r²SCAN predicts that BaCu2O4 (I41/a) has a shear modulus of 32 GPa and a Young's modulus of 87 GPa.
r²SCAN predicts that La2Zn17 (R-3m) has a bulk modulus of 87 GPa.
Boltzmann equation in r2SCAN+rVV10 gives RbHg3Cd3GeAs3S12 (R3, #146) (temperature: 300) a mean lattice thermal conductivity at 300 K by the Boltzmann equation in r2SCAN of 0.37 W/(m K), a lattice thermal conductivity in its worst direction at 300 K by the Boltzmann equation in r2SCAN of 0.34 W/(m K), a ratio of the best direction's lattice thermal conductivity to the worst's at 300 K by the Boltzmann equation in r2SCAN of 1.23, a mean width of the phonons, as a share of their frequency, in r2SCAN with dispersion forces at 300 K of 6.0 % and a share of the lattice thermal conductivity that is tunnelling between modes in r2SCAN with dispersion forces at 300 K of 42 %.
r²SCAN predicts that FeV2S4 (C2/m, #12) has a largest atomic moment of 3.34 μB, a magnetisation of 0.00 T, a size of the spin polarisation at Fermi level of 100 % and a lead of parallel spins over the best other order of -53 meV per magnetic atom.
Boltzmann equation in PET-MAD, on a structure that the potential relaxed and DFT didn't gives PbHfO4 (Cmmm, #65) (temperature: 300, grain: 20) a share of the lattice thermal conductivity that is tunnelling between modes at 300 K by the Boltzmann equation in a learned potential of 1.00 %, a share of the heat-carrying phonons' scattering that is by four-phonon collisions at 300 K by the Boltzmann equation in a learned potential of 5.0 %, a free path beyond which half of the heat is carried at 300 K by the Boltzmann equation in a learned potential of 41.5 nm, a lattice thermal conductivity along a at 300 K by the Boltzmann equation in a learned potential of 18.07 W/(m K), a lattice thermal conductivity along b at 300 K by the Boltzmann equation in a learned potential of 15.26 W/(m K) and a lattice thermal conductivity along c at 300 K by the Boltzmann equation in a learned potential of 24.72 W/(m K).
r²SCAN predicts that AuTaO3 (C2/m, #12) has a shear modulus of 31 GPa and a Young's modulus of 82 GPa.
r²SCAN gives Lu3AsSeS (Imm2) a density of 9.18 g/cm³, an energy above competing phases of 14 meV/atom, a cohesive energy of 5.44 eV/atom and a states at Fermi level of 0.35 per eV per atom.
r²SCAN predicts that Co2OsGe4 (I41/a) has an energy of formation of -0.04 eV/atom.
r²SCAN predicts that Co2Al4O9 (P-3c1, #165) (temperature: 300) has a lattice thermal conductivity along c at 300 K by the Boltzmann equation in r2SCAN of 38.27 W/(m K).
r2SCAN+rVV10 predicts that CaSb2Te4 (R-3m) has a volume of 33.0 Å³/atom.
r²SCAN gives the (102) face of CuZn2Au3Si2Te8 (P-4, #81) a surface energy of 0.27 J/m2.
r²SCAN gives AlTi4Si2N8 (R3m, #160) a resistivity times mean free path of 19.3 10⁻¹⁶ Ω m², a resistivity times mean free path, along the best axis of 12.8 10⁻¹⁶ Ω m² and a spin polarisation of the current, negative for the minority spin of 0.00 %.
r²SCAN gives the (01-18) face of LuScPtB3C3Bi (R3, #146) a surface energy of 1.56 J/m2.
r2SCAN+rVV10 gives ScIn5S9 (P63cm) an energy of formation of -0.96 eV/atom.
AMSET without the carriers' screening of phonons (r2SCAN's bands fitted to HSE06's, with spin-orbit coupling) predicts that Se11S (C2, #5) has a Seebeck coefficient with 10¹⁹ holes per cm³ at 600 K by AMSET of 488 μV/K and a rate at which polar phonons scatter holes in the pure crystal at 600 K of 53.1 per ps.
r²SCAN predicts that Mg2NiGa (F-43m, #216) has a contrast of the reflectance between polarisations at 633 nm of 0 points.